Cu3Au-type PaIr3 | r²SCAN | formation energy -0.89 eV per atom